r2SCAN predicts that NiGeSb [R-3m, No. 166] has a formation energy of -0.09 eV atom⁻¹. PBEsol gives Ba3SrGa4Si4 [P-6m2, No. 187] (uniaxial strain ∥ [0001]: -0.75%) a cell length c of 4.909 angstrom, a D_calc of 4.914 g cm⁻³, a mean distance to the closest neighbouring atom of 2.766 angstrom and a ⟨ε⊥⟩ of 0.125 %. TPSS predicts that ordered Mg0.5Hg0.5S [Pmn2_1, No. 31] has an effective mass of electrons of 0.20 m0. PBEsol gives Ru2Co2Ni [P2/m, No. 10] ((001) biaxial strain, ε = -2%) (remark: without LO-TO splitting) a top zone-centre optical mode of 283 cm⁻¹. PBEsol gives antiperovskite Ti3InN ((001) plane strained biaxially by +2%, remaining dimensions unchanged) a lowest zone-centre optic mode frequency (negative when imaginary) of 162.7 cm⁻¹. SOGGA11 predicts that Ti6Nb2VZn3 [Cmmm] (-2.4% biaxial strain in the (001) plane) has a cell volume per atom of 16.8 Å3/atom. SevenNet-0 (machine-learned potential) gives Sn2Cd2SeTe3 [Pm, No. 6] a formation energy of -0.36 eV atom⁻¹. r2SCAN predicts that Co4SiGe [Imma] (on the lattice of Pd4SiGe) (remark: doubtful) has a lowest zone-centre optic mode frequency (negative when imaginary) of -761.0 cm⁻¹. PBEsol gives InAsO3 [R3m, No. 160] a lowest zone-centre optic mode frequency (negative when imaginary) of 117.8 cm⁻¹, a relative permittivity εr (electronic contribution, averaged over directions) of 3.859, a static refractive index n(0) averaged over directions of 1.964 and a Δn (ne − no) of -0.057. vdW-DF-cx gives K2Pt3Se4 [Fmmm, No. 69] a formation energy of -0.61 eV atom⁻¹. PET-MAD-S 1.6 (machine-learned potential) predicts that BaInGa3 [I-4m2] has a G_Hill of 28.60 GPa, a Hill-averaged Young's modulus of 71.18 GPa, an elastic stiffness coefficient c11 of 71.58 GPa, an elastic stiffness coefficient c12 of 34.61 GPa, an elastic stiffness coefficient c13 of 30.14 GPa and an elastic stiffness coefficient c33 of 85.42 GPa. PBEsol predicts that MgZrCo [Cmcm, No. 63] (under 6 GPa) has a cell volume per atom of 16.8 Å3/atom. PBEsol predicts that ScSi2TaO8 [I-4m2, No. 119] (remark: without LO-TO splitting) has a top zone-centre optical mode of 1026 cm⁻¹. r2SCAN+D3(BJ) gives Al4AsSb3 [P3m1] a formation energy of -0.29 eV atom⁻¹. PBEsol+U gives ZnZr3O [Pm-3m, No. 221] an electronic density of states near the Fermi level (within about 0.4 eV) of 0.906 states/eV per atom and a maximum phonon frequency at Γ (simulation cell) of 535.8 cm⁻¹. PBEsol gives Mg5ZnTe6 [P-31m] a cell volume per atom of 25.3 Å3/atom.